First-principles data

r²SCAN gives Si substituting for Ga in Y2IrGa3 in P63/mmc (1 in 18) an energy of substitution of 0.4 eV.
MACE-MPA-0 (machine-learned potential) predicts that a cadmium dopant on a silicon site in B20 NiSi in #198 (1 out of 16) has an energy of substitution of 1.3 eV.
GGA-PBEsol gives a rubidium dopant on a barium site (site 1 of 2) in hexagonal BaAlGe in #194 (1 out of 16) an energy of substitution of 1.5 eV.
MACE-MPA-0 (machine-learned potential) predicts that a hafnium dopant on a tantalum site in tetragonal TaNbRu$_{6}$ in #139 (1 out of 4) has an energy of substitution of -0.1 eV.
DFT-LDA gives a mercury dopant on an aluminum site in hexagonal ZrAgAl in #194 (1 out of 12) (remark: doubtful: it includes the strain energy of another functional's geometry) an energy of substitution of 0.2 eV.
r²SCAN gives an iodine dopant on a tellurium site in tetragonal Na$_{5}$CuO$_{2}$Te in #123 (1 out of 4) an energy of substitution of 0.6 eV.
r²SCAN predicts that an iron dopant on a gallium site (site 4 of 4) in monoclinic InGa$_{4}$Al$_{3}$As$_{8}$ in #6 (1 out of 16) has an energy of substitution of 1.6 eV.
HSE predicts that Mg substituting for Cu in Cu2SnTe3 in Cm (1 in 10) (remark: doubtful: it includes the strain energy of another functional's geometry) has an energy of substitution of -0.8 eV.